Relaxed structures from a DFT study of the gas-phase reaction Hf(CH3O)(MeCp)2(CH3) + cyclo[OSiH2OSiH2OSiH2] → Hf(OSiH2OSiH2OSiH2OCH3)(MeCp)2(CH3); second reactant: a molecular model of a siloxane ring of three Si, surface modeled: silica

They can include metastable forms and fragments. Learned potentials proposed many of the starting structures.

A free molecule (14 C, 26 H, 1 Hf, 4 O and 3 Si atoms, singlet), relaxed in ωB97X-D3(BJ):
48
pbc="F F F"
Hf -0.015 -0.006 -1.346
C 1.975 -0.456 -2.32
H 2.726 0.291 -2.01
H 1.954 -0.456 -3.424
H 2.357 -1.442 -2.006
C 0.669 -3.411 -0.586
H 0.738 -3.231 0.496
H 0.405 -4.471 -0.735
H 1.664 -3.251 -1.027
C -0.363 -2.517 -1.213
C -0.457 -2.162 -2.587
H 0.237 -2.47 -3.368
C -1.597 -1.342 -2.763
H -1.943 -0.919 -3.705
C -2.211 -1.175 -1.492
H -3.117 -0.607 -1.284
C -1.454 -1.909 -0.544
H -1.635 -1.956 0.53
C 2.016 2.803 -0.712
H 2.016 3.859 -0.399
H 2.23 2.193 0.179
H 2.839 2.659 -1.426
C 0.699 2.427 -1.331
C -0.555 2.359 -0.672
H -0.724 2.548 0.388
C -1.538 1.957 -1.609
H -2.6 1.826 -1.405
C -0.897 1.787 -2.866
H -1.377 1.501 -3.8
C 0.477 2.076 -2.69
H 1.246 2.032 -3.46
C -1.132 -1.454 4.103
H -0.184 -1.01 4.451
H -1.931 -1.211 4.826
H -1.012 -2.546 4.063
O -1.457 -0.991 2.8
Si -2.058 0.508 2.531
H -3.242 0.728 3.401
H -2.422 0.558 1.101
O -0.989 1.689 2.88
Si 0.591 1.945 3.225
H 0.709 2.296 4.659
H 1.052 3.063 2.369
O 1.482 0.609 2.969
Si 1.668 -0.459 1.725
H 3.083 -0.375 1.279
H 1.402 -1.807 2.284
O 0.676 -0.082 0.52

The reactants' complex (14 C, 26 H, 1 Hf, 4 O and 3 Si atoms, singlet), relaxed in ωB97X-D3(BJ):
48
pbc="F F F"
Hf 0.448 -0.125 0.775
C -0.153 -2.009 1.937
H 0.32 -2.042 2.934
H 0.136 -2.94 1.426
H -1.242 -2.063 2.106
C 1.84 -3.027 -0.809
H 1.089 -2.887 -1.602
H 1.431 -3.721 -0.063
H 2.723 -3.505 -1.263
C 2.217 -1.713 -0.186
C 2.359 -0.488 -0.87
H 2.164 -0.34 -1.931
C 2.753 0.513 0.057
H 2.97 1.555 -0.171
C 2.897 -0.111 1.324
H 3.22 0.374 2.243
C 2.553 -1.473 1.178
H 2.551 -2.221 1.968
C -2.923 0.745 1.466
H -3.641 1.417 1.962
H -3.163 -0.284 1.771
H -3.08 0.823 0.38
C -1.511 1.098 1.841
C -0.755 0.537 2.903
H -1.101 -0.243 3.577
C 0.518 1.148 2.929
H 1.315 0.925 3.637
C 0.555 2.12 1.893
H 1.387 2.782 1.658
C -0.701 2.097 1.243
H -1.005 2.729 0.411
C -1.779 -2.145 -0.608
H -2.668 -1.98 0.02
H -1.231 -3.018 -0.233
H -2.114 -2.362 -1.637
O -0.952 -0.998 -0.612
O -0.418 3.364 -2.568
Si 0.697 2.414 -1.844
H 1.255 3.163 -0.703
H 1.779 2.027 -2.779
O -0.021 1.03 -1.264
Si -1.089 0.023 -2.178
H -2.55 0.145 -1.917
H -0.535 -1.133 -2.925
O -1.086 1.062 -3.558
Si -1.444 2.637 -3.657
H -2.836 2.948 -3.245
H -1.175 3.153 -5.018
